Computed values

gaseous Pt(C2H4)(CO)3 (name: tricarbonyl(ethylene)platinum) was studied in ωB97X-D3(BJ), where its zero-point energy equals 2.102 eV.
wurtzite Al0.75Sc0.25N with substitutional Be on 12.5% of cations, charge-compensated by N vacancies on 4.17% of the N sublattice (fully relaxed, single Al30Sc12Be6N46 SQS, single domain) was studied in LDA (remark: not checked against measurements), where its C11 equals 286 GPa, its C12 equals 140 GPa, its C13 equals 124 GPa, its C33 equals 180 GPa and its C44 equals 93 GPa.
The etch step (*Si)GeH(OH)2 + HF(g) + H2O(g) → *SiH + GeHF(OH)2(g) + H2O(g) (HF breaking the last Ge-Si back bond, with H2O as the proton's relay) on Si(111) with a monolayer of H (one on each outermost Si atom) (1.15 nm² surface cell) was studied in HSE06-D3(BJ)//r2SCAN+rVV10 (remark: r2SCAN+rVV10 missed its lab check on barriers), where its activation energy Ea with respect to the adsorbed reactant state equals 2.05 eV, its ETS (relative to separated reactants) equals 0.96 eV, its backward barrier from the surface-bound products equals 1.71 eV and its ΔE_overall (maximum of later-state minus earlier-state energy, incl. desorption) equals 2.05 eV.
Within RPBE//rev-vdW-DF2, the reaction SiBr3N(CH3)2* → N(CH3)2* + SiBr3* on Si-terminated TiSi(210) (axes b < c < a) (remark: the reactant is unbound in this method, so this means little) is found to have an activation energy from the adsorbed reactant of 1.53 eV.
Within r2SCAN+rVV10, (cyclopentadienyl)tris(dimethylamido)hafnium adsorbed on W(110), with half a layer of O in threefold hollows (2×1) (1.13 nm² cell) (remark: not checked against measurements; crowded by its periodic images) is found to have an energy of molecular adsorption, with negative values meaning bound of -2.05 eV.
Within LAK ΔSCF on r2SCAN geometries, an O atom (of a hydroxyl; neighbours Zn at 2.02 Å (which has 4 O), Zn at 2.13 Å (5 O), In at 2.24 Å (6 O); H at 0.982 Å; 0.98 Å from the defect) at interstitial H (charge +1; as a hydroxyl; nearest metals Zn at 2.3 Å, In at 2.6 Å, In at 2.6 Å, Zn at 2.6 Å and In at 2.9 Å) in amorphous In-Zn oxide (In:Zn = 2:1) (remark: a learned potential made the glass; without the cell's charged background, about 0.2 eV higher per unit of positive charge) is found to have a ΔBE(O 1s) relative to the O mean in the defect-free film of 1.81 eV.
An ordered monolayer of the phosphonic acid C2H7O3P (R-PO(OH)2 → RPO3H* + ½ H2, R = ethyl) on bare TiN(100) surface was studied in rev-vdW-DF2 (remark: not checked against measurements; a small difference, which magnifies errors), where its grafting energy per additional molecule between grafting densities of 3.20 and 3.74 nm⁻² (negative = favourable) equals -2.7 eV and its grafting energy per additional molecule between grafting densities of 3.74 and 4.48 nm⁻² (negative = favourable) equals -3.3 eV.
Er on W's site in 2H-WSe2 (space group P63/mmc) was studied in DD-RSH-CAM (remark: this method missed its lab check), where its upper limit of the stable charge-state range equals 0.00 e.
An O atom (bonded to 1 In and 3 Zn; 2.39 Å from the defect) at interstitial H (charge +1; as a hydroxyl; nearest metals Zn at 2.3 Å, Zn at 2.4 Å, Zn at 2.4 Å, Zn at 2.5 Å and Zn at 2.9 Å) in non-crystalline In-Zn oxide of metal composition In:Zn = 1:5 was studied in HSE06 on r2SCAN geometries (remark: such values missed their lab check; a learned potential made the glass; includes a lasting rearrangement of the glass), where its NQCC C_Q for ¹⁷O equals 1.72 MHz.
gaseous Hf(EtCp)(NMe2)2 (name: bis(dimethylamido)(ethylcyclopentadienyl)hafnium) was studied in ωB97X-D3(BJ), where its ∠N–Hf–N equals 114 °.
the gas-phase reaction As(NHMe)3 → As(NHMe)2 + NHMe was studied in ωB97M(2)//PBE0-D3(BJ) (remark: not checked against measurements), where its DH_298 (bond dissociation enthalpy) equals 279.2 kJ mol⁻¹.
An Al atom (in CH3Al; bonded to C, and to 4 Mo of the surface) of reacted AlHMe2 (split into CH3Al (on Mo), H (on Mo) and CH3 (on Mo)) on bare Mo(110) (coverage 0.89 per nm²) was studied in PBEsol ΔSCF on r2SCAN+rVV10 geometries (remark: not checked against measurements; other products may be lower), where its core-level Al 2p3/2 binding-energy shift (relative to Al bonded to H and 2 C in gaseous AlHMe2, after adding the adsorbate-free surface's work function) equals -3.02 eV.
a shorted capacitor of wurtzite Al0.86Sc0.14N (0001) between Pt(111) electrodes (8 cation planes thick, ordered alloy with zigzag chains of the rarer cation, fcc Pt strained to fit the film, abrupt single-domain model, planes counted from the interface that the polarization points away from) was studied in r2SCAN+rVV10 (remark: not checked against measurements), where its out-of-plane component of the cation–anion relative polar displacement for cation layer 1 equals 0.48 Å, its out-of-plane component of the cation–anion relative polar displacement for cation layer 2 equals 0.56 Å, its out-of-plane component of the cation–anion relative polar displacement for cation layer 3 equals 0.56 Å, its out-of-plane component of the cation–anion relative polar displacement for cation layer 4 equals 0.56 Å, its out-of-plane component of the cation–anion relative polar displacement for cation layer 5 equals 0.56 Å and its out-of-plane component of the cation–anion relative polar displacement for cation layer 6 equals 0.56 Å.
A C atom (bonded to 2 O and C) of intact adsorbed acetic acid on clean amorphous InGaZnO4 surface (adsorption density 0.86 nm⁻²) was studied in r2SCAN ΔSCF on r2SCAN+rVV10 geometries (remark: not checked against measurements; one small patch, and a learned potential made the glass; at best metastable, as a reacted form is lower), where its initial-state contribution to the C 1s core-level shift relative to C bonded to 2 O and C in gas-phase AcOH equals 1.26 eV.
Within ωB97M-V//ωB97X-D3(BJ), gaseous MoH(CO)5 (name: pentacarbonylhydridomolybdenum) (remark: spin-contaminated) is found to have an energy change of the cation on relaxation from the neutral geometry of -1.01 eV.
The etch step (*Ge)3GeF + HF(g) → (*Ge)2GeF2 + *GeH (HF breaking the Ge-Ge back bond) on Ge(111) with a monolayer of F (one on each outermost Ge atom) (1.25 nm² surface cell) was studied in HSE06-D3(BJ)//r2SCAN+rVV10 (remark: r2SCAN+rVV10 missed its lab check on barriers), where its activation energy Ea with respect to the adsorbed reactant state equals 2.05 eV, its backward activation energy Ea,b equals 1.08 eV and its overall activation energy (maximum energy increase from any state to any subsequent state) equals 2.05 eV.
Within RPBE//rev-vdW-DF2, the CH3CH(CH3)CH3* ⟶ CH3C(CH3)CH3* + H* dissociation on the mixed Ru/Si-terminated (110) facet of RuSi (CsCl type) (remark: the reactant is unbound in this method, so this means little) is found to have an activation energy from the adsorbed reactant of 1.66 eV.
Within r2SCAN+rVV10, ZnEt2 adsorbed on bare Cu2O(111) (adsorbed as the whole molecule, 0.81 per square nanometre) (remark: at best metastable, as a reacted form is lower in r2SCAN+rVV10) is found to have an adsorbate net charge from Bader analysis of 0.15 e and a ΔE_vac on adsorption of -0.40 eV.
a free-standing (110) film of 10 cation layers cut from zinc blende (F-43m) GaN (indexed on a 4.5 × 4.5 × 4.5 Å cell, bare) was studied in one-shot HSE06 on r2SCAN+rVV10 orbitals and geometries (remark: this method missed its lab check; the k-mesh can miss a band edge), where its IE from the bulk valence band edge (two-face mean) equals 6.68 eV.
Within r2SCAN+rVV10, a free-standing (011) film of 6 cation layers cut from polar orthorhombic (Pca21) ZrO2 (polar axis c, with 1 × (F⁻ added on the positive face and O replaced by F on the negative face) per 38 Å² cell) (remark: not checked against measurements) is found to have a mean cation–anion bond length in cation layer 1 (numbered from the positively polarized face) of 2.084 Å, a mean cation–anion bond length in cation layer 2 (numbered from the positively polarized face) of 2.142 Å, a mean cation–anion bond length in cation layer 3 (numbered from the positively polarized face) of 2.151 Å, a mean cation–anion bond length in cation layer 4 (numbered from the positively polarized face) of 2.146 Å, a mean cation–anion bond length in cation layer 5 (numbered from the positively polarized face) of 2.151 Å and a mean cation–anion bond length in cation layer 6 (numbered from the positively polarized face) of 2.087 Å.
A Zn atom (bonded to 4 O; 3.50 Å from the defect) at an O vacancy holding one H (charge +1; as H on metal; the missing O was bonded to 2 In and 2 Zn; nearest metals Zn at 1.8 Å, Zn at 1.9 Å, In at 2.2 Å, In at 2.6 Å and Ga at 3.4 Å) in amorphous In-Ga-Zn oxide (In:Ga:Zn = 2:1:2) was studied in r2SCAN (remark: such values missed their lab check; a learned potential made the glass), where its nuclear quadrupole coupling constant C_Q of ⁶⁷Zn equals 17.0 MHz and its EFG asymmetry parameter η equals 0.63.
Se replacing one S atom in an isolated Janus WSSe monolayer of 2H type was studied in dielectric-dependent range-separated hybrid r2SCAN, where its equilibrium charge state at midgap equals 0.00 e and its only stable charge state equals 0.00 e.
the loss of SiI3 from cyclo[CH(SiI3)CHCHCHCH](a) to give Cp(a) + SiI3(a) on δ-phase Ni2Si (Ni-terminated (100) surface, cell edges b < a < c) was studied in r2SCAN+rVV10//rev-vdW-DF2 (remark: the same calculation in rev-vdW-DF2 missed its lab check), where its activation energy from the adsorbed reactant equals 0.74 eV and its ETS relative to the gas-phase reactant equals -2.23 eV.
Within rev-vdW-DF2, Ni adsorbed on free-standing single-layer GaS is found to have an equilibrium charge state at midgap of 0.00 e.
Within r2SCAN, nitrogen substituting for oxygen in amorphous indium gallium zinc oxide (In:Ga:Zn = 2:1:3) (defect charge state 0, N forming bonds of 1.91 Å with Zn and of 2.08 and 2.14 Å with In) (remark: a learned potential made the glass) is found to have a Bader partial charge on that nitrogen of -1.12 e.
Within rev-vdW-DF2, the elementary step SiH2SiH2_ad → 2 SiH2_ad on Si-terminated NbSi2(10-12) is found to have a Si–Si separation in the transition state of the bond undergoing scission of 3.02 Å, an imaginary frequency of the transition state (magnitude, rigid slab) of 30 cm-1, a net Bader charge on the adsorbate in the activated complex of -0.51 e and a ΔZPE‡ (forward) of 0.00 eV.
the gas-phase reaction SnH3(NEt2) → SnH3(NHEt) + C2H4 was studied in PBE0-D3(BJ) (remark: not checked against measurements), where its reaction enthalpy change, ΔH_rxn (298 K) equals 87.3 kJ mol⁻¹ and its reaction entropy at 298 K and 1 bar equals 167 J/(mol K).
The reaction O(surface) + 1/2 S2(g) → S(surface) + 1/2 O2(g) on initially bare anatase TiO2(101), after replacing 3.4 O per nm² by S (1.16 nm² cell) was studied in rev-vdW-DF2//r2SCAN+rVV10 (remark: not checked against measurements), where its avg. reaction energy, zero to current coverage equals 1.88 eV.
the decomposition of surface-bound SiF3CH3 to surface-bound CH3 and SiF3 on silicon-terminated tetragonal MoSi2(112) was studied in harmonic transition-state theory on optB88-vdW//rev-vdW-DF2 (remark: the same calculation in rev-vdW-DF2 missed its lab check on barriers), where its log10 of the forward rate coefficient in s⁻¹ at 200 °C equals -5.1, its log10 of the forward rate coefficient in s⁻¹ at 300 °C equals -2.2, its log10 of the forward rate coefficient in s⁻¹ at 400 °C equals -0.2, its log10 of the reverse reaction rate per site in s⁻¹ at unit coverages and 300 °C equals -8.9 and its base-10 logarithm of the reactive sticking coefficient at 300 °C equals -14.7.
Within LAK with a full core hole on r2SCAN geometries, an O atom (of a hydroxyl; neighbours Ga at 1.87 Å (which has 4 O), In at 2.13 Å (5 O); H at 1.001 Å; 1.0 Å from the defect) at interstitial H (charge +1; as a hydroxyl; nearest metals In at 2.5 Å, Ga at 2.5 Å, In at 2.6 Å, Ga at 3.0 Å and Ga at 3.0 Å) in amorphous In-Ga-Zn-O (In:Ga:Zn = 1:2:1) (remark: such values missed their lab check; a learned potential made the glass; includes a lasting rearrangement of the glass) is found to have an O K-edge XAS onset shift vs. the same atom in the defect-free structure of 1.31 eV and a ΔE_centroid (O K-edge XAS, relative to the same atom without the defect) of 1.07 eV.
Within r2SCAN+rVV10, hydroxylated monoclinic HfO2(-111) (2.3 terminal OH and 2.3 bridging OH per nm²) with adsorbed SiCl4 (coverage 0.76 per nm², reacted: split into SiCl3 (on Hf and O) and Cl (on Hf), 1 Si-Cl bond opened) (remark: not checked against measurements; other products may be lower) is found to have a reactive adsorption energy from the gas (negative if exothermic) of -2.70 eV.
missing O atom near the interface of amorphous SiO2 with amorphous InGaZnO4 (1.5 Å deep in a-SiO2 from interface 2, bonded to 2 Si, for EF at the valence band edge of a-InGaZnO4 and O2 molecules as the reservoir) was studied in HSE06 (remark: one site in one model; not converged with the cell's size; not checked against measurements), where its defect formation energy E_f for q = +1 equals 1.80 eV.